* Ga2Al2Sb3P in P3m1: LDA (remark: doubtful: it includes the strain energy of another functional's geometry) E_mix (ref. GaAlP2 and GaAlSb2, both P3m1) 39.60 meV atom⁻¹